First-principles data

According to r2SCAN, Ni5PdO8 (Pmmm) has a shear modulus of elasticity of 77 GPa and a Young's modulus (Y) of 199 GPa.

According to r2SCAN+rVV10, TlBiSe<sub>2</sub> (thallium bismuth selenide) (#227) has a shear modulus of elasticity of 24 GPa and a Young's modulus (Y) of 61 GPa.

According to r2SCAN+rVV10, K<sub>2</sub>C<sub>2</sub>N<sub>8</sub>·2H<sub>2</sub>O (#14) has a shear modulus of elasticity of 11 GPa and a Young's modulus (Y) of 30 GPa.

According to r2SCAN+U+rVV10, Mn<sub>7</sub>SF<sub>12</sub> (#1) has a shear modulus of elasticity of 18 GPa and a Young's modulus (Y) of 47 GPa.

At the r2SCAN level, CoPd5Si2 (P-4) shows a shear modulus of elasticity of 31 GPa and a Young's modulus (Y) of 87 GPa.

According to r2SCAN, Cu<sub>3</sub>MnCr<sub>4</sub>O<sub>12</sub> (#204) has a shear modulus of elasticity of 110 GPa and a Young's modulus (Y) of 284 GPa.

At the r2SCAN level, Re<sub>3</sub>OsN (#187) shows a shear modulus of elasticity of 229 GPa and a Young's modulus (Y) of 581 GPa.

At the r2SCAN+U level, SrBiCdFeO6 (P21) shows a shear modulus of elasticity of 64 GPa and a Young's modulus (Y) of 169 GPa.

At the r2SCAN level, Hf<sub>4</sub>CoPd<sub>5</sub>Sn<sub>4</sub> (#111) shows a shear modulus of elasticity of 48 GPa and a Young's modulus (Y) of 130 GPa.

According to r2SCAN, TaNb<sub>2</sub> (#139) has a shear modulus of elasticity of 41 GPa and a Young's modulus (Y) of 114 GPa.

At the r2SCAN+U+rVV10 level, MoF<sub>4</sub> (molybdenum tetrafluoride) (#87) shows a shear modulus of elasticity of 31 GPa and a Young's modulus (Y) of 75 GPa.

In the lab, LiMn2O4 (Fd-3m) shows a Young's modulus of 86.67 GPa (polycrystal, commercial cathode particles). At the r2SCAN+U level, LiMn<sub>2</sub>O<sub>4</sub> (lithium manganese oxide) (#115) shows a shear modulus of elasticity of 66 GPa and a Young's modulus (Y) of 169 GPa.

According to r2SCAN, Ca4As2Te (I-42d) has a shear modulus of elasticity of 28 GPa and a Young's modulus (Y) of 69 GPa.

According to r2SCAN, CaTa<sub>2</sub>O<sub>6</sub> (calcium metatantalate) (#26) has a shear modulus of elasticity of 81 GPa and a Young's modulus (Y) of 202 GPa.

According to r2SCAN, Fe2Ru3RhSn2 (I-42d) has a shear modulus of elasticity of 100 GPa and a Young's modulus (Y) of 260 GPa.

At the r2SCAN+U level, Cs2Ni3F8 (C2/m) shows a shear modulus of elasticity of 15 GPa and a Young's modulus (Y) of 40 GPa.